Simulation summary

compound, symmetry, theory, average electron effective mass [m₀]
rhombohedral GaY2Lu2N5, R-3m, r2SCAN+D3(BJ), 0.28